Simulation summary

a-Ni0.76Mo0.14N0.1 | DFT-r2SCAN (remark: a learned potential made the glass; some cells are partly ordered) | harmonic specific heat at 100 K 0.222 J/(g K) | harmonic specific heat at 150 K 0.297 J/(g K) | harmonic specific heat at 200 K 0.337 J/(g K) | harmonic specific heat at 250 K 0.361 J/(g K) | harmonic specific heat at 300 K 0.376 J/(g K) | harmonic specific heat at 400 K 0.394 J/(g K)
Co0.42Fe0.39B0.1P0.09 amorphous alloy | DFT-r2SCAN (remark: a learned potential made the glass) | harmonic specific heat at 500 K 0.473 J/(g K) | harmonic specific heat at 600 K 0.480 J/(g K)
Ti-Ta-Zr amorphous alloy (20 at.% Ta and 20 at.% Zr, balance Ti) | DFT-r2SCAN (remark: a learned potential made the glass; some cells are partly ordered) | harmonic specific heat at 500 K 0.294 J/(g K) | harmonic specific heat at 600 K 0.296 J/(g K)
a-Ti0.84Te0.16Ox | r2SCAN+rVV10 (remark: a learned potential made the glass) | harmonic specific heat at 100 K 0.223 J/(g K) | harmonic specific heat at 150 K 0.353 J/(g K) | harmonic specific heat at 200 K 0.457 J/(g K) | harmonic specific heat at 250 K 0.535 J/(g K) | harmonic specific heat at 300 K 0.593 J/(g K) | harmonic specific heat at 400 K 0.668 J/(g K)
a-Zn0.33Sn0.26In0.21Ga0.2O1.47 | r2SCAN+rVV10 (remark: a learned potential made the glass) | harmonic specific heat at 100 K 0.185 J/(g K) | harmonic specific heat at 150 K 0.271 J/(g K) | harmonic specific heat at 200 K 0.336 J/(g K) | harmonic specific heat at 250 K 0.384 J/(g K) | harmonic specific heat at 300 K 0.419 J/(g K) | harmonic specific heat at 400 K 0.463 J/(g K)
amorphous aluminum calcium silicon oxynitride (Ca/(Al+Ca+Si) = 0.2, Si/(Al+Ca+Si) = 0.14, N/(N+O) = 0.17) | r2SCAN+rVV10 (remark: a learned potential made the glass) | harmonic specific heat at 100 K 0.246 J/(g K) | harmonic specific heat at 150 K 0.410 J/(g K) | harmonic specific heat at 200 K 0.551 J/(g K) | harmonic specific heat at 250 K 0.665 J/(g K) | harmonic specific heat at 300 K 0.756 J/(g K) | harmonic specific heat at 400 K 0.883 J/(g K)
a-Se0.54As0.29In0.17 | r2SCAN+rVV10 (remark: a learned potential made the glass) | harmonic specific heat at 500 K 0.292 J/(g K) | harmonic specific heat at 600 K 0.294 J/(g K)
amorphous carbon-hydrogen (78 at.% C and 22 at.% H, density 2.661 g/cm³) | r2SCAN+rVV10 (remark: a learned potential made the glass; the glass is under strong stress) | harmonic specific heat at 500 K 1.36 J/(g K) | harmonic specific heat at 600 K 1.58 J/(g K)
Fe0.77P0.18Cr0.05 amorphous alloy | DFT-r2SCAN (remark: a learned potential made the glass) | harmonic specific heat at 500 K 0.470 J/(g K) | harmonic specific heat at 600 K 0.475 J/(g K)
amorphous Si67La33 oxynitride with 39% N | r2SCAN+rVV10 (remark: a learned potential made the glass) | harmonic specific heat at 100 K 0.182 J/(g K) | harmonic specific heat at 150 K 0.275 J/(g K) | harmonic specific heat at 200 K 0.352 J/(g K) | harmonic specific heat at 250 K 0.415 J/(g K) | harmonic specific heat at 300 K 0.467 J/(g K) | harmonic specific heat at 400 K 0.543 J/(g K)
amorphous As35Ge13Se52 | r2SCAN+rVV10 (remark: a learned potential made the glass) | harmonic specific heat at 500 K 0.318 J/(g K) | harmonic specific heat at 600 K 0.320 J/(g K)
amorphous boron aluminum oxynitride (Al/(B+Al) = 0.37, N/(N+O) = 0.24) | r2SCAN+rVV10 (remark: a learned potential made the glass) | harmonic specific heat at 500 K 1.15 J/(g K) | harmonic specific heat at 600 K 1.24 J/(g K)
amorphous hafnium lutetium oxynitride (Lu/(Hf+Lu) = 0.16, N/(N+O) = 0.5) | r2SCAN+rVV10 (remark: a learned potential made the glass) | harmonic specific heat at 100 K 0.109 J/(g K) | harmonic specific heat at 150 K 0.156 J/(g K) | harmonic specific heat at 200 K 0.192 J/(g K) | harmonic specific heat at 250 K 0.220 J/(g K) | harmonic specific heat at 300 K 0.241 J/(g K) | harmonic specific heat at 400 K 0.267 J/(g K)
a-Te0.53Sb0.27As0.2 | r2SCAN+rVV10 (remark: a learned potential made the glass) | harmonic specific heat at 100 K 0.176 J/(g K) | harmonic specific heat at 150 K 0.196 J/(g K) | harmonic specific heat at 200 K 0.204 J/(g K) | harmonic specific heat at 250 K 0.208 J/(g K) | harmonic specific heat at 300 K 0.210 J/(g K) | harmonic specific heat at 400 K 0.213 J/(g K)
amorphous hafnium zirconium oxynitride (Zr/(Hf+Zr) = 0.35, N/(N+O) = 0.39) | r2SCAN+rVV10 (remark: a learned potential made the glass) | harmonic specific heat at 100 K 0.123 J/(g K) | harmonic specific heat at 150 K 0.182 J/(g K) | harmonic specific heat at 200 K 0.229 J/(g K) | harmonic specific heat at 250 K 0.265 J/(g K) | harmonic specific heat at 300 K 0.291 J/(g K) | harmonic specific heat at 400 K 0.324 J/(g K)
amorphous Sb31Ge11S33Se25 | r2SCAN+rVV10 (remark: a learned potential made the glass) | harmonic specific heat at 500 K 0.320 J/(g K) | harmonic specific heat at 600 K 0.322 J/(g K)
amorphous silicon-carbon-hydrogen (64 at.% Si, 11 at.% C and 25 at.% H, density 2.160 g/cm³) | r2SCAN+rVV10 (remark: a learned potential made the glass; the alloy has partly unmixed) | harmonic specific heat at 500 K 0.995 J/(g K) | harmonic specific heat at 600 K 1.04 J/(g K)
amorphous Zr94Sc6 oxide | r2SCAN+rVV10 (remark: a learned potential made the glass) | harmonic specific heat at 100 K 0.176 J/(g K) | harmonic specific heat at 150 K 0.282 J/(g K) | harmonic specific heat at 200 K 0.365 J/(g K) | harmonic specific heat at 250 K 0.425 J/(g K) | harmonic specific heat at 300 K 0.468 J/(g K) | harmonic specific heat at 400 K 0.523 J/(g K)
amorphous silicon lanthanum oxynitride (La/(Si+La) = 0.22, N/(N+O) = 0.16) | r2SCAN+rVV10 (remark: a learned potential made the glass) | harmonic specific heat at 500 K 0.692 J/(g K) | harmonic specific heat at 600 K 0.732 J/(g K)
a-C0.58B0.42 (density 1.859 g/cm³) | r2SCAN+rVV10 (remark: a learned potential made the glass) | harmonic specific heat at 100 K 0.189 J/(g K) | harmonic specific heat at 150 K 0.382 J/(g K) | harmonic specific heat at 200 K 0.590 J/(g K) | harmonic specific heat at 250 K 0.791 J/(g K) | harmonic specific heat at 300 K 0.975 J/(g K) | harmonic specific heat at 400 K 1.28 J/(g K)
amorphous B63Si20Ba17 oxide | r2SCAN+rVV10 (remark: a learned potential made the glass) | harmonic specific heat at 500 K 0.786 J/(g K) | harmonic specific heat at 600 K 0.844 J/(g K)
Fe0.68B0.16Ni0.14Si0.02 amorphous alloy | DFT-r2SCAN (remark: a learned potential made the glass) | harmonic specific heat at 500 K 0.488 J/(g K) | harmonic specific heat at 600 K 0.496 J/(g K)
a-La0.46Hf0.37Zr0.17O1.77 | r2SCAN+rVV10 (remark: a learned potential made the glass) | harmonic specific heat at 100 K 0.146 J/(g K) | harmonic specific heat at 150 K 0.212 J/(g K) | harmonic specific heat at 200 K 0.261 J/(g K) | harmonic specific heat at 250 K 0.295 J/(g K) | harmonic specific heat at 300 K 0.319 J/(g K) | harmonic specific heat at 400 K 0.348 J/(g K)
a-Hf0.76Al0.16Ti0.08O1.92 | r2SCAN+rVV10 (remark: a learned potential made the glass) | harmonic specific heat at 100 K 0.124 J/(g K) | harmonic specific heat at 150 K 0.187 J/(g K) | harmonic specific heat at 200 K 0.239 J/(g K) | harmonic specific heat at 250 K 0.279 J/(g K) | harmonic specific heat at 300 K 0.308 J/(g K) | harmonic specific heat at 400 K 0.346 J/(g K)